Computed values

Calculations on a vacant O site near the interface of SiO2 on 4H-SiC (0001) and (000-1) (0.4 Å into the amorphous SiO2 from interface 2, the C face, (000-1), of 4H-SiC against SiO2, total charge 0, reaction: Si-C + H2 → Si-H + H-C) with r2SCAN+rVV10 + transition-state theory with a kT/h prefactor (remark: one path at one site in one model; not checked against measurements) yield a log10 of the zero-point-energy-corrected forward reaction frequency in Hz (s⁻¹) at 125 °C of 3.0, a log10 of the zero-point-energy-corrected forward reaction frequency in Hz (s⁻¹) at 400 °C of 7.3, a log10 kr (s⁻¹, ZPE-corrected, T = 125 °C) of -19.4 and a log10 kr (s⁻¹, ZPE-corrected, T = 400 °C) of -6.0.